Computed values

With HSE06+D3, we obtain for CS2 [No. 64] a strong optical absorption onset E_onset at 10 μm⁻¹ of 4.330 eV, an optical reflectance for 589 nm light of 11.33 %, a real refractive index (589 nm) of 2.014, an Im(ñ) at 589 nm of 0.000, a real refractive index (193 nm) of 0.062 and an Im(ñ) at 193 nm of 0.576. Calculations on BiLi3O4 [No. 121] with PET-OMat-S (machine-learned potential) yield an average volume per atom of 12 A^3/atom. With PET-OMAD-S (machine-learned potential), we obtain for CdCu2SiSe2Te2 [No. 5] (under uniaxial strain of -2% in the [001] direction) an average volume per atom of 24 A^3/atom. Calculations on GaFe2C [No. 187] with PBEsol yield a DOS within ~0.4 eV of E_F of 0.678 states/eV per atom, a polycrystalline shear modulus in the Voigt-Reuss-Hill approximation of 77.11 GPa, a Young's modulus E in the Hill approximation of 205.7 GPa, a c11 of 296.6 GPa, a c12 of 163.6 GPa and a c13 of 152.0 GPa.